Computed values

Crystal; Space group; System; Functional; Remark; Net spin moment of the cell [μB]; Largest spin moment on one atom [μB]
InGa3Al2P6; P1; neutral P interstitial, 24-atom cell; DFT (PBE); doubtful; 0.092; 0.017